DFT results

| Crystal | Case | Theory | Remark | Result |
|---|---|---|---|---|
| Al-terminated RuAl(100) with an adlayer of CH3 | 1.07 nm² of surface per periodic cell | rev-vdW-DF2 | not checked against measurements | adsorption energy per adsorbate averaged over the adlayer, 9.3 per square nanometre, negative if bound -1.98 eV; adsorption energy per adsorbate averaged over the adlayer, 10.2 per square nanometre, negative if bound -1.81 eV; adsorption energy per adsorbate averaged over the adlayer, 11.2 per square nanometre, negative if bound -1.65 eV |
| SiH3N(CH3)2 + SiH4 → CH3N(CH3)SiH2SiH3 + H2 (silylation, gas phase) | - | PW6B95-D3(BJ)//ωB97X-D3(BJ) | not checked against measurements | Δ‡H at 298 K (singlet PES, referenced to separated reactants) 214.0 kJ mol⁻¹ |
| bare Mo(110) slab | full inhibitor layer of ethanol (bound by EtOH → C2H5O* + ½ H2), 1.54 nm² surface unit cell, packing density 5.9 molecules/nm² | r²SCAN+rVV10 | - | mean oxygen-molybdenum bond length to the surface 2.21 angstrom; average Bader charge on each molecule's largest adsorbed fragment -0.69 e; shift in the slab cell's dipole moment on inhibitor coverage, relative to the uninhibited surface (positive end towards vacuum counted as positive) 2.04 e Å |
| slab model of the orthorhombic Pca21 HfO2 (001) surface (free-standing, 6 cation layers) | polar c direction, ε∥ = +1.5% (biaxial), both faces bare, their signs taken from the polarization as cut | one-shot HSE06 on r²SCAN+rVV10 orbitals and geometries | not checked against measurements; the film left that phase as it relaxed, and what it became depends on the search; the k-mesh can miss a band edge | ionization potential E_vac − E_VBM at the positively polarized surface 8.05 eV; ionization energy of the negative polar surface 8.05 eV; χ (P⁺ surface) 2.65 eV; E_vac − E_CBM at the negative polar face 2.65 eV; calculated band-gap energy (counting any surface states) 5.40 eV |